## Sr2Si5N8 (space group No. 31)
r²SCANh results
cell volume per atom: 12 Å3/atom